DFT results

Task: estimate the r²SCAN+rVV10 result for HfCl4 adsorbed on bare amorphous Al2O3 (coverage 0.90 per nm², intact) (remark: one small patch, and a learned potential made the glass; at best metastable, as a reacted form is lower in r2SCAN+rVV10).
Answer: shortest bond from adsorbate Cl to surface Al 2.25 Å, shortest bond from adsorbate Hf to surface O 2.13 Å and largest-magnitude change in Hf-Cl bond length on adsorption (signed) 0.277 Å

Q: What does rev-vdW-DF2 give for AlCl4 adsorbed on the Al/Ni termination of NiAl(110)?
A: The shortest Cl–Al bond length between adsorbate and surface is 2.52 Å and the d$_{max}$(Al-Cl) within the adsorbate is 2.22 Å.

Q: What does rev-vdW-DF2 give for atomic Cl adsorbed on Al-terminated θ-CuAl2(001) precovered with 4.1 CH3 per nm² (simulation cell of 1.46 nm² in the surface plane) (remark: the surface itself rearranges)?
A: The shortest Cl–Al bond length between adsorbate and surface is 2.37 Å.

Q: What does vdW-DF2 give for Cl2 adsorbed on bare Al(111) (coverage 0.91 per nm², reacted: split into 2 × Cl (on Al), 1 Cl-Cl bond opened)?
A: The shortest bond from adsorbate Cl to surface Al is 2.19 Å.

Q: What does rev-vdW-DF2 give for AlCl3I adsorbate on Al-terminated γ-TiAl (110) (remark: some starts fell apart, so it may be short-lived)?
A: The shortest Cl–Al bond length between adsorbate and surface is 2.56 Å, the shortest I–Al bond length between adsorbate and surface is 3.03 Å, the d$_{max}$(Al-Cl) within the adsorbate is 2.20 Å and the d(Al–I) in the adsorbate is 2.59 Å.

Task: estimate the rev-vdW-DF2 result for surface-bound AlH(CH$_3$)$_2$Cl on aluminum-terminated Al$_3$Ta(110).
Answer: shortest Cl–Al bond length between adsorbate and surface 2.42 Å, shortest H–Al bond length between adsorbate and surface 1.73 Å, d(Al–C) in the adsorbate 1.96 Å, d(Al–Cl) in the adsorbate 2.31 Å and d(Al–H) in the adsorbate 1.71 Å